First-principles data

Crystal	System	Functional	Remark	Average transverse effective charge Z*_T of Al [e]	Average transverse effective charge Z*_T of Hf [e]	Average transverse effective charge Z*_T of Zr [e]	Average transverse effective charge Z*_T of O [e]
tetragonal (P42/nmc) Hf0.75Zr0.25O2 with Al on 6.25% of the cation sites and compensating vacancies on 1.56% of the O sites	stress-free, one quasi-random Hf23Zr7Al2O63 cell	r²SCAN+rVV10	the tetragonal cell is distorted, and is tetragonal only on average; the cell is held, and may deform if free	3.09	5.22	5.30	-2.59